DFT results

According to r²SCAN+rVV10, GeSiS (P1̄, No. 2) has a calculated density of 3.29 g/cc and an E_compound − E_competing phases of 31 meV/atom. At the r²SCAN+rVV10 level, Fe₂PdS₄ (iron palladium sulfide) (C2/m, No. 12) shows a calculated density of 5.04 g/cc, an E_compound − E_competing phases of 110 meV/atom, an energy of cohesion of 4.22 eV atom⁻¹ and a D(EF) of 0.49 per eV per atom. At the r²SCAN+rVV10 level, LaSc2NbS6 (P21/c) shows a calculated density of 4.00 g/cc, an E_compound − E_competing phases of 57 meV/atom and an energy of cohesion of 5.85 eV atom⁻¹. At the r2SCAN level, ThGaSi (thorium gallium silicide) (P6/mmm, No. 191) shows a calculated density of 8.52 g/cc, an E_compound − E_competing phases of -10 meV/atom, an energy of cohesion of 5.18 eV atom⁻¹ and a D(EF) of 0.43 per eV per atom.